Computed values

With rev-vdW-DF2, we obtain for the dissociation of adsorbed Al(C2H5)Cl into adsorbed Al(C2H5) and Cl on the Al/Rh-terminated RhAl(110) surface (remark: this method missed its lab check) a forward barrier E_a,fwd, referenced to the adsorbed reactant of 0.09 eV.

Calculations on the gas-phase reaction SnCl3(NHiPr) → SnCl3(NH2) + propene with transition-state theory on ωB97M(2)//PBE0-D3(BJ) (remark: not checked against measurements) yield a common logarithm of the unimolecular rate coefficient in the high-pressure limit (s⁻¹), 200 °C of -19.1, a common logarithm of the unimolecular rate coefficient in the high-pressure limit (s⁻¹), 300 °C of -13.4 and a common logarithm of the unimolecular rate coefficient in the high-pressure limit (s⁻¹), 400 °C of -9.4.

With PBEsol + defect scattering theory, we obtain for a Mo(Al) center in CuAl2 (I4/mcm) (remark: not checked against measurements) a direction-averaged residual resistivity per atomic percent in the dilute limit of 18.1 μΩ cm per at.%.

Calculations on Cu on Si's site in α-quartz SiO2 (P3221) (in its lowest form at each charge) with r2SCAN meta-GGA (remark: not checked against measurements) yield a (0/-) defect level above the top of the valence band of 1.64 eV, a pressure derivative of the (0/-1) level position above the valence-band maximum of 33 meV/GPa and a d[E_C − ε(0/-1)]/dP of 60 meV/GPa.

Calculations on the polar dissociation of an isolated FeF(CO)4 molecule to Fe(CO)4⁺ and F⁻ by electron impact with B2GP-PLYP-D3(BJ)//ωB97X-D3(BJ) (remark: not checked against measurements; a ground state's spin is unsure) yield an E_th (thermochemical, 0 K) of 7.97 eV.

Calculations on an O atom (bonded to 1 Ga and 3 Zn at 1.86 to 2.20 Å) in gallium zinc oxide (amorphous, 1 Ga per 2 Zn) (defect-free, melt-quenched sample 2) with r2SCAN with semicore states (remark: such values missed their lab check; a learned potential made the glass) yield a ¹⁷O NMR quadrupolar coupling parameter C_Q of -2.54 MHz.

Calculations on the aqueous oxidation of the Si-Si bond of SiH-Si at a corner of a ten-atom cage cut from silicon and capped with H, as on a (111) face (a cluster model of silicon) by H2O2 (microsolvated by 3 additional waters, 1 mol/L etchant, concerted oxidation) with r2SCAN-D4/SMD//B3LYP-D4 (remark: this method missed its lab check) yield a Gibbs free energy barrier at 25 °C (largest rise from the reactants or any preceding minimum) of 95.1 kJ mol⁻¹ and a log10(k_Eyring/s⁻¹) per bond at 25 °C with 1 mol/L etchant of -3.9.

Calculations on the reaction SiCl3N(C(CH3)(NCH3))(CH3)* → SiCl2N(C(CH3)(NCH3))(CH3)* + Cl* on Co/Si-terminated CoSi(100) with harmonic transition-state theory on RPBE//rev-vdW-DF2 (remark: a lower, chelated state may have been missed; DFT didn't follow the whole path; the reactant is unbound in this method, so this means little) yield a log10 of the rate constant of the forward reaction in s⁻¹ at 200 °C of 8.3, a log10 of the rate constant of the forward reaction in s⁻¹ at 300 °C of 8.9 and a log10 of the rate constant of the forward reaction in s⁻¹ at 400 °C of 9.4.

Calculations on the reaction [C3H4F3S]* + MoCl5 → Cl* + [C3H4F3S]MoCl4 at a full inhibitor layer of CF3C2H4SH (bound by CF3C2H4SH + NH2* → C3H4SF3* + NH3; 3.4 per nm²), less one molecule per cell, on a-Si3N4 with an areal density of 4.3 per nm² for NH2 and 4.3 per nm² for NH (1.16 nm² surface unit cell, gas-phase pressure of 10 Pa) with transition-state theory on r2SCAN+rVV10 (remark: not checked against measurements; its edge-sharing tetrahedra may be unusually reactive; one patch of a glass that a learned potential made; the reference layer relaxed to a lower form; the slab has a lower form; with estimated vibrations) yield a log10 of the forward prefactor in s⁻¹ at 400 °C, with the adsorbed state as the initial state of 13.2 and a log10 of the rate constant from the adsorbed state in s⁻¹ at 400 °C of 3.8.

Calculations on MnP-type PdSi (Pnma) (r²SCAN geometry, b < a < c setting) with LAK yield a Sharvin conductance per unit area through the (001) plane of 0.462 ×10¹⁵ S/m², a Sharvin conductance per unit area through the (100) plane of 0.620 ×10¹⁵ S/m², a Sharvin conductance per unit area through the (010) plane of 0.498 ×10¹⁵ S/m², a Sharvin conductance per unit area through the (110) plane of 0.545 ×10¹⁵ S/m², a Sharvin conductance per unit area through the (101) plane of 0.588 ×10¹⁵ S/m² and a Sharvin conductance per unit area through the (011) plane of 0.505 ×10¹⁵ S/m².

Calculations on H at a vacancy trap on the W sublattice of WN (Pm-3m) (3 W neighboring H, off-lattice displacement of host N, counting the cost of forming the vacancy, H and W chemical potentials from gas-phase H2 and elemental W) with r2SCAN+rVV10 on rescaled r2SCAN geometries (remark: not checked against measurements) yield a dissolution energy neglecting zero-point vibrations of 3.59 eV and an E_sol incl. r2SCAN ZPE of 3.64 eV.

With binary-encounter-Bethe (BEB) theory on Hartree-Fock orbitals with an ωB97M-V threshold, we obtain for gaseous SiF3(NEtMe) (name: (ethylmethylamino)trifluorosilane) (remark: not checked against measurements) a rate coefficient for ionization by electron impact (Maxwell–Boltzmann distribution, k_BT_e = 2 eV) of 1.8e-16 m³/s, a rate coefficient for ionization by electron impact (Maxwell–Boltzmann distribution, k_BT_e = 3 eV) of 1.5e-15 m³/s, a rate coefficient for ionization by electron impact (Maxwell–Boltzmann distribution, k_BT_e = 5 eV) of 1.2e-14 m³/s and a rate coefficient for ionization by electron impact (Maxwell–Boltzmann distribution, k_BT_e = 10 eV) of 7.4e-14 m³/s.

With PBE0-D4//rev-vdW-DF2, we obtain for solid Zr(C5Me5)(BH4)2Cl (molecular crystal, space group P21/c, 4 formula units per primitive cell) (remark: the same calculation in rev-vdW-DF2 missed its lab check on differences between like compounds) a static-lattice sublimation energy of 92.1 kJ mol⁻¹, a ΔH_subl at 298 K (est., static energy less 2RT) of 87.2 kJ mol⁻¹ and a D4 dispersion contribution to the static sublimation energy of 92.3 kJ mol⁻¹.

With r2SCAN+rVV10, we obtain for one Kr atom in organosilicate glass (SiCOH) with 25% of its bridges as Si-CH2-Si (Si32C16O48H32 model) (remark: not checked against measurements; the glass is a bond-switching model) an activation energy for permeation, from the gas phase to the top of the easiest path through the glass (median of 5 cells) of 0.89 eV, a ZPE-corrected permeation barrier (highest point on the lowest-barrier path through the glass, relative to the free gas, median of 5 cells) of 0.91 eV, a median diffusion activation energy E_D (5 cells, maximum along the most favourable pathway through the glass, measured from the most stable site) of 1.15 eV and an activation energy for diffusion with ZPE correction (peak of the most favourable route through the glass, measured from the lowest-energy site, median across 5 cells) of 1.16 eV.

Calculations on a Zn atom (neighbours O at 1.85, 1.85 and 2.06 Å; nearest metal Zn at 3.15 Å; 3.97 Å from the defect) at interstitial H (charge +1; as a hydroxyl; nearest metals Zn at 2.7 Å, Zn at 2.7 Å, Zn at 2.7 Å, Zn at 3.5 Å and In at 3.8 Å) in amorphous InGaZnO4 of low density (5.24 g/cm³) with r2SCAN ΔSCF (remark: not checked against measurements; a learned potential made the glass; without the cell's charged background, about 0.2 eV higher per unit of positive charge) yield a Zn 2p core-level binding energy shift relative to the Zn average in the defect-free film of 0.37 eV.

Calculations on Ti(CH3)2Cp2 adsorbed on Si-terminated C54-TiSi2(111) with detailed balance with unit sticking on r2SCAN+rVV10//rev-vdW-DF2 (remark: the same calculation in rev-vdW-DF2 missed its lab check on binding energies) yield a log10(k_d/s⁻¹) for desorption at 200 °C of 10.4, a log10(k_d/s⁻¹) for desorption at 300 °C of 11.6 and a log10(k_d/s⁻¹) for desorption at 400 °C of 12.3.

Calculations on calcium-doped HfO2 in the polar Pca2_1 phase, Ca on 6.25% of cation sites with compensating V_O on 3.12% of O sites ((001) film, equibiaxial strain 0%, one SQS realization, cell contents Hf30Ca2O62) with r2SCAN+rVV10 yield a density (ρ) of 9.966 g/cc and an effective polar phonon wavenumber of 305 cm^-1.

With PBE0-D3(BJ)//ωB97X-D3(BJ), we obtain for the gas-phase dissociation Hf(vinyl)Cl3 → Hf(vinyl)Cl2 + Cl (remark: not checked against measurements) a BDE(0 K) of 5.20 eV.

With PBE0-D3(BJ)//ωB97X-D3(BJ), we obtain for the gas-phase dissociative ionization e⁻ + Si(CH2Ph)(OMe)3 → Si(CH2Ph)(OMe)2⁺ + OCH3 + 2 e⁻ (remark: not checked against measurements) an E_th (thermochemical, 0 K) of 10.80 eV.

With ωB97M-V/SMD//B3LYP-D4 with no outer waters, we obtain for [In(HP2O7)(OH)(H2O)3]- (solvent: water) (octahedral, singlet, ligand bound by 2 phosphoryl O, protonated at phosphoryl O; ligand, in any protonation state: pyrophosphate) a lowest Wiberg bond order from In to the ligand's phosphoryl O of 0.35, a highest Wiberg bond order from In to the ligand's phosphoryl O of 0.39, an In–OH Wiberg bond index of 0.59, a lowest In–O(H2O) WBI of 0.26 and a maximum indium–water bond order (Wiberg) of 0.29.

Calculations on W at the Σ3 (112)[1-10] symmetric tilt grain boundary in fcc Rh (substituting for Rh 0.5 Å from the boundary plane, one solute atom per 0.71 nm²) with r2SCAN meta-GGA (remark: this method missed its lab check) yield an energy change on moving the solute from a substitutional site in bulk Rh to the segregation site of 0.24 eV.

With a collision-limit estimate on PBE0-D3(BJ), we obtain for the gas-phase reaction SiHCl3 → SiHCl2 + Cl (remark: not checked against measurements) a log10 k_∞ (s⁻¹), upper bound, 200 °C of -32.1, a log10 k_∞ (s⁻¹), upper bound, 300 °C of -23.4 and a log10 k_∞ (s⁻¹), upper bound, 400 °C of -17.4.

With r2SCAN meta-GGA, we obtain for interstitial N at the Σ7 (321)[-111] symmetric tilt grain boundary in CsCl-type RuAl (most stable interstitial site, one solute atom per 1.00 nm²) (remark: not checked against measurements) a segregation energy, E_seg, with the solute at an interstitial site in bulk RuAl as reference (negative for attraction) of -0.70 eV.

Calculations on Sb ad-cluster of 2 atoms on a freestanding MoS2 sheet one layer thick, lacking one in 16 of its top S atoms (lowest-energy isomer identified, without surface reaction) with DFT (PBEsol) (remark: the same calculation in r2SCAN+rVV10 missed its lab check; the flat form isn't level) yield a cohesive energy per atom of the adsorbed cluster, including its bonding to the surface, vs. free atoms (positive = bound) of 2.73 eV.